Relaxed structures from a DFT study of C on N's site next to a vacancy of B in BN (F-43m)

They can include metastable forms, forms that only their symmetry keeps from distorting, and reference structures, such as a clean host or a free molecule. Many lattices were held, and may come from another functional. Learned potentials proposed many of the starting structures, and made any amorphous part.

A supercell with the defect (47 B, 1 C and 47 N atoms, charge -2), relaxed in r2SCAN:
95
Lattice="7.2196 -3.6098 3.6098 7.2196 -1.8049 -5.4147 0 9.0245 -1.8049" pbc="T T T"
B 7.227 1.798 -5.413
B 9.036 3.594 -5.427
B 7.212 5.405 -5.408
B 5.407 7.227 -5.418
N 8.12 -0.913 -4.513
N 6.325 0.888 -4.526
N 9.912 0.891 -4.493
N 8.147 2.7 -4.538
N 11.713 2.708 -4.493
N 6.316 4.511 -4.514
N 9.931 4.513 -4.516
N 4.507 6.342 -4.536
B 9.022 -1.808 -3.607
B 7.221 0.002 -3.613
B 10.825 -0.009 -3.607
B 5.458 1.849 -3.568
B 9.018 1.793 -3.613
B 12.629 1.801 -3.614
B 3.658 3.647 -3.569
B 7.204 3.576 -3.593
B 10.822 3.607 -3.607
B 5.386 5.405 -3.594
B 9.027 5.41 -3.612
B 3.601 7.225 -3.615
N 6.412 2.653 -2.765
N 4.469 4.613 -2.758
N 8.123 -2.707 -2.708
N 11.734 -2.71 -2.698
N 6.319 -0.897 -2.712
N 9.933 -0.913 -2.699
N 13.54 -0.911 -2.702
N 4.526 0.915 -2.696
N 8.138 0.877 -2.71
N 11.73 0.9 -2.706
N 2.724 2.718 -2.697
N 9.919 2.709 -2.708
N 13.535 2.706 -2.709
N 8.138 4.515 -2.728
N 2.686 6.34 -2.714
N 6.318 6.338 -2.728
B 7.205 5.406 -1.86
B 12.637 -3.605 -1.8
B 7.214 -1.798 -1.808
B 10.842 -1.796 -1.788
B 5.415 0.016 -1.801
B 9.029 0.003 -1.806
B 12.637 0.002 -1.79
B 3.657 1.849 -1.77
B 7.199 1.826 -1.839
B 10.823 1.81 -1.805
B 1.822 3.611 -1.807
B 9.013 3.612 -1.807
B 3.633 5.402 -1.836
B 1.796 7.214 -1.811
N 11.732 -4.503 -0.902
N 9.935 -2.7 -0.897
N 4.51 -0.901 -0.902
N 8.127 -0.9 -0.9
N 11.747 -0.892 -0.89
N 2.698 0.89 -0.897
N 6.315 0.902 -0.903
N 9.924 0.904 -0.913
N 0.908 2.7 -0.907
N 8.132 2.692 -0.907
N 2.718 4.509 -0.913
N 9.925 4.523 -0.905
N 0.902 6.313 -0.904
N 4.494 6.337 -0.902
N 4.467 2.655 -0.803
C 6.377 4.582 -0.835
B 10.838 -3.591 0.012
B 5.411 -1.807 -0.002
B 9.039 -1.791 0.007
B 3.604 -0.001 0.005
B 7.215 0.009 -0.005
B 1.808 1.798 0.003
B 5.385 1.821 -0.011
B 9.025 1.807 -0.012
B 3.631 3.579 -0.014
B 7.198 3.553 -0.017
B 5.364 5.409 -0.007
B 3.605 7.22 -0.003
N 8.127 -2.702 0.903
N 2.698 -0.905 0.904
N 6.318 -0.904 0.904
N 4.509 0.875 0.927
N 8.124 0.9 0.901
N 6.315 2.684 0.92
N 8.112 4.515 0.898
B 9.02 -3.607 1.805
B 7.22 -1.807 1.802
B 5.41 -0.005 1.813
B 7.213 1.796 1.808
B 7.212 5.411 1.8
N 6.315 -2.705 2.709

A supercell with the defect (47 B, 1 C and 47 N atoms, charge -2), relaxed in HSE06:
95
Lattice="7.2196 -3.6098 3.6098 7.2196 -1.8049 -5.4147 0 9.0245 -1.8049" pbc="T T T"
B 7.226 1.798 -5.413
B 9.036 3.594 -5.428
B 7.212 5.405 -5.409
B 5.407 7.227 -5.419
N 8.119 -0.913 -4.514
N 6.323 0.888 -4.526
N 9.91 0.891 -4.493
N 8.146 2.701 -4.538
N 11.712 2.708 -4.494
N 6.316 4.511 -4.514
N 9.93 4.513 -4.517
N 4.508 6.342 -4.537
B 9.022 -1.808 -3.608
B 7.221 0.002 -3.613
B 10.825 -0.009 -3.607
B 5.458 1.846 -3.57
B 9.017 1.793 -3.613
B 12.628 1.801 -3.614
B 3.656 3.648 -3.571
B 7.206 3.576 -3.595
B 10.821 3.607 -3.606
B 5.385 5.406 -3.596
B 9.028 5.411 -3.613
B 3.602 7.224 -3.615
N 6.414 2.651 -2.766
N 4.468 4.613 -2.759
N 8.123 -2.707 -2.708
N 11.733 -2.71 -2.698
N 6.318 -0.897 -2.713
N 9.932 -0.913 -2.699
N 13.539 -0.911 -2.702
N 4.525 0.914 -2.696
N 8.138 0.877 -2.71
N 11.73 0.9 -2.707
N 2.723 2.718 -2.698
N 9.919 2.709 -2.708
N 13.534 2.706 -2.709
N 8.139 4.515 -2.728
N 2.686 6.339 -2.713
N 6.318 6.338 -2.729
B 7.213 5.413 -1.864
B 12.636 -3.605 -1.801
B 7.214 -1.797 -1.809
B 10.842 -1.795 -1.788
B 5.415 0.015 -1.802
B 9.029 0.002 -1.806
B 12.636 0.001 -1.791
B 3.654 1.847 -1.768
B 7.201 1.823 -1.839
B 10.823 1.81 -1.805
B 1.821 3.611 -1.807
B 9.014 3.612 -1.807
B 3.63 5.403 -1.838
B 1.795 7.215 -1.811
N 11.731 -4.503 -0.903
N 9.935 -2.7 -0.898
N 4.51 -0.901 -0.903
N 8.127 -0.9 -0.901
N 11.747 -0.892 -0.891
N 2.697 0.889 -0.898
N 6.315 0.901 -0.903
N 9.924 0.903 -0.913
N 0.907 2.7 -0.908
N 8.132 2.691 -0.907
N 2.717 4.509 -0.913
N 9.925 4.522 -0.905
N 0.902 6.313 -0.904
N 4.494 6.337 -0.902
N 4.465 2.654 -0.803
C 6.384 4.588 -0.829
B 10.838 -3.591 0.012
B 5.411 -1.807 -0.003
B 9.04 -1.79 0.007
B 3.604 -0.001 0.004
B 7.215 0.009 -0.006
B 1.807 1.798 0.003
B 5.383 1.818 -0.01
B 9.026 1.806 -0.011
B 7.205 3.549 -0.01
B 3.628 3.578 -0.014
B 5.359 5.415 -0.001
B 3.604 7.221 -0.003
N 8.126 -2.703 0.901
N 2.698 -0.904 0.904
N 6.318 -0.904 0.903
N 4.509 0.875 0.927
N 8.124 0.9 0.901
N 6.315 2.684 0.92
N 8.11 4.513 0.897
B 9.02 -3.608 1.805
B 7.219 -1.807 1.802
B 5.41 -0.006 1.813
B 7.214 1.795 1.808
B 7.211 5.41 1.801
N 6.314 -2.706 2.708

A supercell with the defect (47 B, 1 C and 47 N atoms, charge -2), relaxed in PBEsol:
95
Lattice="7.2196 -3.6098 3.6098 7.2196 -1.8049 -5.4147 0 9.0245 -1.8049" pbc="T T T"
B 7.227 1.798 -5.412
B 9.037 3.597 -5.427
B 7.213 5.407 -5.409
B 5.409 7.228 -5.419
N 8.12 -0.912 -4.515
N 6.324 0.89 -4.525
N 9.912 0.892 -4.493
N 8.147 2.702 -4.537
N 11.712 2.709 -4.491
N 6.318 4.512 -4.513
N 9.931 4.515 -4.516
N 4.509 6.342 -4.536
B 9.023 -1.807 -3.608
B 7.221 0.003 -3.613
B 10.826 -0.008 -3.606
B 5.457 1.847 -3.569
B 9.018 1.795 -3.611
B 12.629 1.801 -3.614
B 3.657 3.645 -3.569
B 7.208 3.58 -3.594
B 10.822 3.608 -3.605
B 5.39 5.41 -3.596
B 9.029 5.412 -3.612
B 3.602 7.225 -3.615
N 6.413 2.655 -2.762
N 4.473 4.615 -2.755
N 8.124 -2.706 -2.708
N 11.734 -2.709 -2.698
N 6.319 -0.896 -2.712
N 9.934 -0.912 -2.699
N 13.54 -0.911 -2.701
N 4.526 0.916 -2.696
N 8.139 0.877 -2.709
N 11.731 0.9 -2.705
N 2.725 2.717 -2.697
N 9.92 2.709 -2.707
N 13.535 2.707 -2.709
N 8.14 4.515 -2.729
N 2.687 6.339 -2.713
N 6.319 6.34 -2.729
B 7.202 5.403 -1.859
B 12.637 -3.606 -1.802
B 7.215 -1.796 -1.808
B 10.843 -1.796 -1.788
B 5.416 0.016 -1.801
B 9.031 0.002 -1.805
B 12.638 0.002 -1.79
B 3.655 1.848 -1.772
B 7.203 1.825 -1.835
B 10.824 1.81 -1.804
B 1.821 3.611 -1.805
B 9.013 3.612 -1.806
B 3.631 5.407 -1.832
B 1.794 7.217 -1.812
N 11.732 -4.502 -0.902
N 9.935 -2.7 -0.898
N 4.51 -0.9 -0.903
N 8.128 -0.9 -0.9
N 11.748 -0.892 -0.889
N 2.699 0.892 -0.899
N 6.316 0.902 -0.902
N 9.928 0.903 -0.91
N 0.908 2.7 -0.907
N 8.134 2.69 -0.906
N 2.719 4.511 -0.912
N 9.925 4.522 -0.905
C 6.355 4.562 -0.855
N 0.903 6.314 -0.903
N 4.494 6.339 -0.902
N 4.47 2.657 -0.801
B 10.838 -3.591 0.012
B 5.412 -1.807 -0.002
B 9.038 -1.793 0.007
B 3.605 0 0.004
B 7.216 0.009 -0.004
B 1.807 1.799 0.002
B 5.389 1.818 -0.006
B 9.027 1.807 -0.01
B 3.629 3.583 -0.01
B 7.195 3.554 -0.019
B 5.364 5.407 -0.009
N 8.124 -2.705 0.9
N 2.697 -0.902 0.903
N 6.319 -0.904 0.904
N 4.51 0.876 0.927
N 8.126 0.9 0.903
N 6.316 2.683 0.922
N 8.109 4.513 0.895
B 9.017 -3.609 1.803
B 3.605 -1.802 1.802
B 7.218 -1.81 1.801
B 5.412 -0.006 1.814
B 7.215 1.796 1.809
B 7.211 5.41 1.797
N 6.313 -2.707 2.707

A supercell with the defect (47 B, 1 C and 47 N atoms, charge -2), relaxed in RPBE:
95
Lattice="7.2196 -3.6098 3.6098 7.2196 -1.8049 -5.4147 0 9.0245 -1.8049" pbc="T T T"
B 7.227 1.798 -5.412
B 9.037 3.596 -5.427
B 7.213 5.407 -5.409
B 5.409 7.228 -5.418
N 8.12 -0.912 -4.515
N 6.324 0.89 -4.524
N 9.913 0.892 -4.494
N 8.146 2.702 -4.536
N 11.712 2.708 -4.492
N 6.317 4.512 -4.513
N 9.931 4.514 -4.516
N 4.509 6.341 -4.535
B 9.023 -1.807 -3.608
B 7.221 0.003 -3.613
B 10.826 -0.008 -3.607
B 5.457 1.848 -3.568
B 9.018 1.795 -3.611
B 12.629 1.801 -3.614
B 3.658 3.645 -3.569
B 7.206 3.579 -3.592
B 10.822 3.607 -3.606
B 5.389 5.408 -3.594
B 9.028 5.412 -3.612
B 3.603 7.225 -3.615
N 6.408 2.659 -2.758
N 4.476 4.61 -2.751
N 8.124 -2.706 -2.708
N 11.733 -2.709 -2.698
N 6.319 -0.896 -2.712
N 9.933 -0.912 -2.699
N 13.54 -0.91 -2.701
N 4.526 0.916 -2.696
N 8.138 0.878 -2.709
N 11.731 0.9 -2.706
N 2.725 2.717 -2.697
N 9.92 2.709 -2.707
N 13.535 2.707 -2.709
N 8.139 4.515 -2.728
N 2.688 6.339 -2.713
N 6.319 6.339 -2.729
B 7.202 5.402 -1.859
B 12.637 -3.606 -1.802
B 7.215 -1.797 -1.808
B 10.843 -1.795 -1.787
B 5.416 0.016 -1.801
B 9.03 0.002 -1.805
B 12.637 0.002 -1.79
B 3.656 1.849 -1.771
B 7.202 1.826 -1.836
B 10.824 1.81 -1.804
B 1.821 3.611 -1.806
B 9.013 3.612 -1.806
B 3.632 5.405 -1.833
B 1.794 7.216 -1.812
N 11.732 -4.503 -0.902
N 9.935 -2.7 -0.897
N 4.51 -0.9 -0.903
N 8.128 -0.9 -0.9
N 11.747 -0.892 -0.889
N 2.7 0.892 -0.899
N 6.316 0.903 -0.902
N 9.928 0.903 -0.91
N 0.908 2.7 -0.907
N 8.133 2.691 -0.906
N 2.718 4.51 -0.911
N 9.925 4.522 -0.905
C 6.357 4.563 -0.854
N 0.902 6.314 -0.903
N 4.494 6.338 -0.902
N 4.473 2.661 -0.806
B 10.839 -3.591 0.012
B 5.412 -1.807 -0.002
B 9.038 -1.793 0.007
B 3.605 0 0.004
B 7.216 0.009 -0.004
B 1.808 1.799 0.002
B 5.388 1.82 -0.008
B 9.027 1.807 -0.01
B 3.63 3.583 -0.011
B 7.194 3.555 -0.02
B 5.365 5.406 -0.01
N 8.124 -2.705 0.9
N 2.698 -0.903 0.903
N 6.319 -0.904 0.904
N 4.51 0.877 0.926
N 8.125 0.9 0.903
N 6.316 2.684 0.922
N 8.11 4.513 0.895
B 9.018 -3.608 1.803
B 3.605 -1.802 1.802
B 7.218 -1.81 1.801
B 5.411 -0.006 1.813
B 7.215 1.797 1.809
B 7.211 5.41 1.797
N 6.313 -2.707 2.706
